Simulation summary

Calculations on LiAg3 (Pm-3m, no. 221) with r2SCAN+D3(BJ)-ATM yield a calculated band gap of 0.00 eV.